Computed values

elementary step SiH4(ad) → SiH3(ad) + H(ad) on acac-modified Rh(111) (ligand density 1.9 nm⁻²), 1.57 nm² cell, acac: acetylacetonate by optB88-vdW//rev-vdW-DF2 (remark: the same calculation in rev-vdW-DF2 missed its lab check on clean surfaces' barriers; any barrier to entering the layer is left out; the saddle is mainly another motion than the bond's breaking) → TS energy vs. gas-phase reactant -0.42 eV
amorphous InGaZnO4 of low density (4.75 g/cm³), O atom (of a hydroxyl; neighbours Zn at 2.05 Å (which has 5 O), In at 2.21 Å (5 O), In at 2.37 Å (6 O); H at 0.981 Å; 0.98 Å from the defect) at interstitial H (charge +1; as a hydroxyl; nearest metals In at 2.6 Å, In at 2.6 Å, Zn at 2.8 Å, In at 2.8 Å and Zn at 3.0 Å) by r²SCAN with half a core hole (remark: such values missed their lab check; a learned potential made the glass) → defect-induced shift of the same atom's O K-edge onset 1.94 eV, change in oxygen K-edge X-ray absorption centroid energy from that of the same atom without the defect 1.20 eV
amorphous In-Ga-Zn oxide (In:Ga:Zn = 5:1:6), Zn atom (bonded to 3 O at 1.89 to 1.92 Å), defect-free, quenched sample 1 by r²SCAN with semicore states (remark: such values missed their lab check; a learned potential made the glass) → ⁶⁷Zn quadrupole coupling constant (C_Q) 52.3 MHz
non-polar orthorhombic (Pbcn) Hf0.5Zr0.5O2 with Zn on 3.12% of the cation sites and compensating vacancies on 1.56% of the O sites, stress-free, one quasi-random Zr16Hf15ZnO63 cell by r²SCAN (remark: not checked against measurements) → ΔE vs. Pca2_1 60.9 meV per formula unit
dried a-SiO2 with strained, exposed Si atoms and 1.4 free OH groups per nm², surface Si atom (bonded to 3 O, and to C of the adsorbate; 1.4 Å below the adsorbate-free surface's top heavy atom) beside reacted GaEt3 (split into C4H10Ga (on O) and C2H5 (on Si)), coverage = 0.69/nm2 by r²SCAN on r²SCAN+rVV10 geometries (remark: one small patch, and a learned potential made the glass; the surface is metastable, as it has a lower form; other products may be lower) → ground-state partial charge on Si from Bader analysis 3.12 e, q_Bader(Si) with the core hole (hole charge included) 3.00 e
amorphous Si3N4 surface with 4.3 NH2 nm⁻² and 4.3 NH nm⁻², reaction N-H* + HfCl4 → N-HfCl3* + HCl at a full inhibitor layer of hexafluoroacetylacetone (enol) (bound by Hhfac + NH2* → C5HO2F6* + NH3; 1.7 per nm²), in-plane cell area 1.16 nm² by r²SCAN+rVV10 (remark: not checked against measurements; its edge-sharing tetrahedra may be unusually reactive; one patch of a glass that a learned potential made; the slab has a lower form) → ΔE‡ relative to the separated reactants 0.83 eV, activation energy from the adsorbed state 1.73 eV, inhibitor-induced shift in transition-state energy (inhibited minus uninhibited surface, each at its best site) 2.12 eV, reaction energy before product desorption, relative to the separated reactants 0.52 eV, overall reaction energy, separated reactants to separated products 0.17 eV
O-site N dopant in amorphous InGaZnO (In/Ga/Zn = 2/1/2), oxygen site, original nearest neighbors: Ga 1.90 Å, Zn 2.05 Å, Zn 2.05 Å, Zn 2.05 Å by HSE (remark: a learned potential made the glass; not checked against measurements, and a related check on crystals missed; a single hole may be bound too weakly; one site in one model) → defect correlation energy U_eff -1.04 eV
an adlayer of CH3O on Ru(10-11), 0.93 nm² cell by rev-vdW-DF2 → Ē_f per adsorbate (θ = 9.7 nm⁻², zero of energy: CH4(g), H2O(g), H2(g)) 0.61 eV, Ē_f per adsorbate (θ = 10.8 nm⁻², zero of energy: CH4(g), H2O(g), H2(g)) 0.87 eV
c-BP, H_i, defect charge of -1 by r²SCAN → H self-force constant (same in all directions) 4.0 eV/Å²
dimer-reconstructed Si(100)-(2×1) surface with each dimer atom capped by one Cl, etch step (*Si)GeCl3 + Cl(g) → *Si• + GeCl4(g) (Cl• breaking the last Ge-Si back bond, from the Ge side; once the site has reacted with 2 Cl2; Ge in place of the reacting Si atom), 1.18 nm² slab cell by r²SCAN+rVV10 (remark: not checked against measurements; includes the strain of a crowded layer; without the halogen atom's spin-orbit coupling) → energy of adsorption before the reaction step (negative if bound) -0.38 eV, overall reaction energy, separated reactants to separated products -3.72 eV
hexagonal GaN (space group P63mc, No. 186), I2 stacking fault on (0001), 2% in-plane biaxial compression by LDA on r²SCAN geometries (remark: not checked against measurements) → fault energy per unit area 38.4 mJ/m²
amorphous 3:1:1 indium-gallium-zinc oxide, O atom (bonded to 3 In and 1 Zn; 3.69 Å from the defect) at an O vacancy (charge +2; the missing O was bonded to 2 In and 2 Zn; nearest metals In at 2.2 Å, In at 2.3 Å, Zn at 2.4 Å, Zn at 2.8 Å and Zn at 3.0 Å) by LAK on r²SCAN geometries (remark: such values missed their lab check; a learned potential made the glass) → ¹⁷O quadrupolar coupling constant C_Q -2.06 MHz
gaseous AlF3(thf)⁻, doublet, rearranged, anion of: trifluoro(tetrahydrofuran)aluminium by ωB97X-D3(BJ) → Al Hirshfeld charge 0.54 e, Hirshfeld partial charge on each fluorine atom -0.38 e, Hirshfeld spin population on the Al atom 0.01, Hirshfeld spin population ρ_spin of each F 0.00
polar orthorhombic (Pca21) ZrO2 with Dy on 18.8% of the cation sites and compensating vacancies on 4.69% of the O sites, 0 GPa, Zr26Dy6O61 quasirandom supercell, single configuration, single domain, 1-axis on the long axis, 3-axis on the polarization vector as defined from cubic fluorite by r²SCAN+rVV10 (remark: not checked against measurements; the polar phase is strongly distorted; a more distorted form of the stress-free polar phase is lower) → piezoelectric coefficient d33 -0.9 pm/V, piezoelectric coefficient d31 3.9 pm/V, piezoelectric coefficient d32 -1.9 pm/V, piezoelectric coefficient d15 4.7 pm/V, piezoelectric coefficient d24 13.2 pm/V, thin-film piezoelectric coefficient d33,f along c, substrate-clamped -0.58 pm/V
Ir_ad on fcc Ir(311), larger supercell (165 sites), unreconstructed surface by RPBE (remark: not checked against measurements) → formation energy relative to the bulk 0.36 eV
ZB GaAs, Be_Ga-H_i, trigonal C_3v center, charge q = 0 by HSE06 at r²SCAN's lattice → defect bond length d_H-As from a single-k-point calculation in the 64-site supercell 1.530 Å, defect bond length d_Be-H from a single-k-point calculation in the 64-site supercell 1.731 Å
gold interstitial in amorphous Ta2N, relaxed from the largest voids, site-averaged by RPBE on r²SCAN geometries (remark: the same calculation in r2SCAN missed its lab check; a learned potential made the glass; other atoms move most in some hops; the glass settled further at some sites; some hops don't start from their lowest state; single hops understate the barrier to diffusion) → activation energy of the lowest-barrier elementary jump 1.58 eV, solution energy at the transition state of the lowest-barrier hop (bulk Au reference) 1.85 eV
the reaction MoO2Cl2* + Zn* → MoO2Cl* + ZnCl* on Mo(110) by rev-vdW-DF2 (remark: this method puts whole depositions too far uphill) → reaction energy with each species adsorbed separately 0.26 eV
atomic O adsorbed on bare Ge(100), with buckled dimers (p(2×2)), coverage 0.78 per nm² by RPA+rSE@PBEsol//r²SCAN+rVV10 (remark: not checked against measurements; a bond of the surface opens) → energy of adsorption, negative when adsorption is favorable -5.30 eV
a shorted capacitor of polar (Pca21) Hf0.5Zr0.5O2 (111) between Ru(0001) electrodes, 6 cation planes thick, ordered alloy, hcp Ru strained to fit the film, abrupt single-domain model, polarization counted from cubic fluorite, with 1/2 O removed for each outermost cation at its top interface, polarized toward the top interface by PBEsol on r²SCAN+rVV10 geometries (remark: the same calculation in HSE06 missed its lab check) → Schottky barrier for electrons Φ_Bn (P away from the contact) 1.49 eV, n-type SBH (polarization into the interface) 1.35 eV, hole Schottky barrier height with polarization pointing away from the interface 2.53 eV, p-type SBH (polarization into the interface) 2.67 eV
TS for gas-phase protolytic ligand exchange between NbCl5 and CH3CH(CH3)OH forming Nb(CH3CH(CH3)O)Cl4 with release of HCl, along the singlet reaction coordinate by ωB97X-D3(BJ) → d(Nb–Cl) of the breaking bond 2.73 Å, bond order (Mayer) of the Nb–Cl bond undergoing cleavage 0.52, d(H–O) of the breaking bond 1.35 Å, bond order (Mayer) of the H–O bond undergoing cleavage 0.26, forming Nb–O bond length 1.98 Å, Mayer bond order of the incipient Nb···O bond 0.74
surface step Si2H6* + Cl* → SiH3SiH2* + HCl* on the (111) face of copper by harmonic transition-state theory on optB88-vdW//rev-vdW-DF2 (remark: the same calculation in rev-vdW-DF2 missed its lab check on barriers) → common logarithm of the rate constant of the back reaction in s⁻¹ per site, at 300 °C and unit coverages 10.5
reaction GaCl2(AsH3)(g) → GaCl2(g) + AsH3(g) by B2GP-PLYP-D3(BJ)//ωB97X-D3(BJ) (remark: not checked against measurements) → dissociation energy at 0 K 0.41 eV
clean C54-TiSi2(001) slab, surface Si atom (bonded to 2 Si and 4 Ti, and to Hf of the adsorbate; level with the adsorbate-free surface's top heavy atom) beside intact adsorbed HfCp(NMe2)3, coverage = 0.64/nm2 by r²SCAN on r²SCAN+rVV10 geometries (remark: the thin slab distorts; the surface is metastable, as it has a lower form; partly dissociated, with a bond stretched by over 18%) → ground-state partial charge on Si from Bader analysis -0.82 e, q_Bader(Si) with the core hole (hole charge included) -1.25 e
wurtzite AlN with Ca on 8.33% of the cation sites and Hf on 8.33% of the cation sites, (0001) film at +3% biaxial strain, one quasi-random Al40Ca4Hf4N48 cell, single domain by GGA-PBEsol (remark: not checked against measurements) → piezoelectric stress constant e33 2.72 C/m2, piezoelectric stress constant e31 -0.56 C/m2, piezoelectric stress constant e15 -0.16 C/m2, effective piezoelectric stress coefficient e31,f of a clamped film -2.14 C/m2
gas-phase DEA pathway from S(OH)2 to the fragment anion OH⁻ and its neutral counterpart S(OH) by CCSD(T)//ωB97X-D3(BJ) (remark: not checked against measurements) → thermochemical onset at 0 K 1.34 eV
gas-phase ion-pair formation e⁻ + FeCpH → FeH⁺ + Cp⁻ + e⁻ by r²SCAN-D4//ωB97X-D3(BJ) (remark: not checked against measurements) → thermochemical onset at 0 K 9.68 eV
the 180° domain wall on (100) in polar orthorhombic (Pca21) Hf0.5Zr0.5O2, with the tetragonal pattern kept and the polar layers in register, cations ordered in planes that alternate along c, at +2% biaxial strain across the polar axis by r²SCAN+rVV10 → l_av(Hf), domain interior 2.164 Å, l_av(Zr), domain interior 2.180 Å, mean bond distance around Hf atoms at the domain wall 2.156 Å, mean bond distance around Zr atoms at the domain wall 2.184 Å, average Hf bond length in the activated state for wall propagation 2.196 Å, average Zr bond length in the activated state for wall propagation 2.202 Å
gas-phase dissociative electron attachment e⁻ + GaMeF → GaF + CH3⁻ by ωB97M-V//ωB97X-D3(BJ) (remark: not checked against measurements) → thermochemical onset at 0 K 0.62 eV
borosilicate glass (Si30B8O72 model, Si:B = 15:4), reaction Si-O + H2O → Si-OH + H-O of one molecule with one Si-O bond, TS structure for a 1.62 Å scissile bond chosen as representative, where the attacked silicon has 4 O ligands and the leaving oxygen binds 2 Si at 136° to the bond by r²SCAN+rVV10 (remark: the glass is a bond-switching model; the highest of 2 saddles) → partial charge of the attacked silicon from Bader analysis 3.26 e, QTAIM charge of the leaving O atom -1.47 e, Bader charge of the oxygen from the molecule -1.42 e, Bader charge q(H) of the transferred atom 0.66 e
polar orthorhombic (Pca21) ZrO2 with Ba on 3.12% of the cation sites and compensating vacancies on 1.56% of the O sites, (111) film, biaxial strain ε = -2%, one quasi-random cation arrangement in a Zr31BaO63 cell by LDA (remark: not checked against measurements) → theoretical band gap E_g (counting any defect levels) 3.7 eV
bare (10-10) face of AlN, surface Al atom (bonded to 3 N, and to F of the adsorbate; 0.1 Å above the adsorbate-free surface's top heavy atom; Al-N 1.84 to 1.91 Å, Al-adsorbate F 1.71 Å; one of 2 alike) beside reacted WF6 (split into F4W (on Al and N) and 2 × F (on Al)), coverage = 1.08/nm2 by r²SCAN ΔSCF on r²SCAN+rVV10 geometries (remark: its lab check passed, but had no case like this; its calibration, in a metal, may not carry over; other products may be lower) → binding energy E_b of the aluminum 2p3/2 level with respect to the vacuum level of the surface without adsorbates (calibrated to one measured line) 78.51 eV